Simulation summary

Crystal & Space group & Case & Theory & D(E) averaged from about 0.4 eV below to about 0.4 eV above E$_{F}$ [states/eV per atom] \\
\hline
TiHfTaSe$_{6}$ & P3m1, #156 & neutral vacant Se site ($\mathrm{Vac_{Se}}$) (site 2 of 6), supercell of 36 atoms & TM & 0.461 \\
Ge4SiC & I-4m2 & Al substituting for Ge (next to 2 C and 2 Ge), 1 in 20 & GFN1-xTB (tight binding) & 0.204 \\
AgCuTl2Cl6 & I4/mmm & neutral Tl-on-Cl antisite (site 2 of 2), 30-atom cell & rMS-RPBEl & 0.240 \\
MgCo6P4 & P-6m2 & - & r²SCAN+SOC & 0.543 \\
CaYPd8B2 & P-31m & neutral Pd vacancy (12-fold site), 36-atom cell & LDA & 0.311 \\
TiTaNb & P3m1 & W substituting for Ti, 1 in 9 & r²SCAN+SOC & 1.350 \\
Ta$_{2}$VMoC$_{2}$ & P3m1, #156 & W dopant on a vanadium site ($\mathrm{W_{V}}$), site fraction 1/4 & N12 & 0.425 \\
Ti$_{7}$Cu$_{3}$Al$_{4}$ & P4mm, #99 & - & MS1 & 0.882 \\